SrTeO₄ in P2/c, No. 13 by GGA-PBEsol (remark: without LO-TO splitting) => maximum zone-center phonon frequency (no LO-TO splitting) 767 cm⁻¹
PdIrBaO₆ in P312, No. 149 by GGA-PBEsol (remark: without LO-TO splitting) => maximum zone-center phonon frequency (no LO-TO splitting) 669 cm⁻¹
Al₂AsSb in R3̄m, No. 166 by PET-OMat-S (machine-learned potential) (remark: without LO-TO splitting) => maximum zone-center phonon frequency (no LO-TO splitting) 284 cm⁻¹
Ni₃Pt₄Fe₂ in C2/m, No. 12 by PET-OMat-S (machine-learned potential) (remark: without LO-TO splitting) => maximum zone-center phonon frequency (no LO-TO splitting) 252 cm⁻¹
AgPSe in Pnma, No. 62 by GGA-PBEsol (remark: without LO-TO splitting) => maximum zone-center phonon frequency (no LO-TO splitting) 424 cm⁻¹
Cu₇Ni₃ in C2/m, No. 12 by GGA-PBEsol (remark: without LO-TO splitting) => maximum zone-center phonon frequency (no LO-TO splitting) 280 cm⁻¹
SrCdAsI in R-3m by rVV10 (remark: without LO-TO splitting) => maximum zone-center phonon frequency (no LO-TO splitting) 169 cm⁻¹
Co2NiCu in R3m by SevenNet-0 (machine-learned potential) (remark: without LO-TO splitting) => maximum zone-center phonon frequency (no LO-TO splitting) 238 cm⁻¹
NiCo₂Mo in I4̄m2, No. 119 by GGA-PBEsol (remark: without LO-TO splitting) => maximum zone-center phonon frequency (no LO-TO splitting) 251 cm⁻¹
Sn₂Ni₄YLa in P6̄m2, No. 187 by PET-OMat-S (machine-learned potential) (remark: without LO-TO splitting) => maximum zone-center phonon frequency (no LO-TO splitting) 206 cm⁻¹
RaAgSF in P4/nmm by GGA-PBEsol (remark: without LO-TO splitting) => maximum zone-center phonon frequency (no LO-TO splitting) 278 cm⁻¹
Sn₂CdO₂Br₂ in C2/m, No. 12 by rVV10 (remark: without LO-TO splitting) => maximum zone-center phonon frequency (no LO-TO splitting) 410 cm⁻¹